At the PBEsol+DMFT level, NbWB2 in #38 shows a largest lasting moment of a d shell in the paramagnet of 0.000 μB and a largest instantaneous moment of a d shell of 1.678 μB.
According to PBEsol+DMFT, Mn3Ir in #139 (+1.2% (001) biaxial strain) has a largest lasting moment of a d shell in the paramagnet of 1.136 μB, a largest instantaneous moment of a d shell of 2.345 μB and a mass enhancement of the quasiparticles of 2.393.
According to PBEsol+DMFT, Ni2CuSe6 in C2/m (-1% uniaxial strain along [010]) has a largest lasting moment of a d shell in the paramagnet of 0.064 μB, a largest instantaneous moment of a d shell of 1.076 μB and a mass enhancement of the quasiparticles of 1.077.
At the PBEsol+DMFT level, Mo3PtB4 in #47 shows a largest lasting moment of a d shell in the paramagnet of 0.096 μB, a largest instantaneous moment of a d shell of 1.739 μB and a mass enhancement of the quasiparticles of 1.088.